Crystal & Symmetry & Theory & Volume per atom [Å³ per atom] \\
\hline
Bi4PoTe4Se & Pm & rev-vdW-DF2 & 34.2 \\